According to PET-OMat-S (machine-learned potential), WMo2Co2 (I4mm, No. 107) has a lowest optical phonon at the zone centre (negative if imaginary) of 106.1 cm⁻¹. According to PET-OMat-S (machine-learned potential), Sc2GaTe (Cmcm) has a lowest optical phonon at the zone centre (negative if imaginary) of 55.48 cm⁻¹. According to GGA-PBEsol, ZrTa3Ga2 (Fmm2, No. 42) has a lowest optical phonon at the zone centre (negative if imaginary) of 91.34 cm⁻¹. At the GGA-PBEsol level, Sr3SiCl2 (Immm) shows a lowest optical phonon at the zone centre (negative if imaginary) of 58.85 cm⁻¹.